DFT results

4H-SiC (P63mc), Li on C's site, 4H polytype, quasi-cubic (k) C site, charge -1, Li relaxed off the site, like an interstitial beside a vacancy, no free-carrier scattering, 1e20 defects/cm³, averaged over directions; r2SCAN + T-matrix and Boltzmann transport (remark: this method missed its lab check on dopants that give free carriers); lattice thermal conductivity at 300 K with defect scattering from the mass difference only 424 W/mK